DFT results

Q: What does G0W0 with the Bethe-Salpeter equation (from r2SCAN) give for Mg$_{2}$CdO$_{3}$ (P$\bar{3}$m1, #164) (remark: estimated for the indirect exciton, with the direct one at 4.10 eV)?
A: The calculated optical band gap (G0W0-BSE) is 3.98 eV.

Task: estimate the G0W0 with the Bethe-Salpeter equation (from r2SCAN) result for BaZnP2O7 (P-1).
Answer: calculated optical band gap (G0W0-BSE) 7.06 eV, lowest direct exciton energy (G0W0+BSE) 7.06 eV and calculated exciton binding energy included in the optical gap 0.89 eV